Task: estimate the r2SCAN+rVV10 result for MoCl5 adsorbed on a full inhibitor layer of trichloro(propyl)silane (bound by Si(nPr)Cl3 → SiC3H7Cl2* + Cl*; 1.7 per nm²) on clean TiN (100) facet (1.78 nm² cell).
Answer: closest Mo···Cl contact, Mo of the molecule to Cl of an inhibitor 2.50 Å, shortest Cl–Ti distance between the molecule and the surface (Cl in the molecule, Ti in the surface) 2.41 Å, precursor Mo height above the top non-hydrogen atom of the undisturbed layer -0.7 Å and sum of the Bader net atomic charges over the adsorbed molecule -1.00 e